First-principles data

La6Ge(OH)2As4 (R-3m), NSP calculation by r²SCAN+D4 => average volume per atom 25.4 Å³ per atom
YScMg6 (Fm-3m) by DFT-r2SCAN => average volume per atom 24.1 Å³ per atom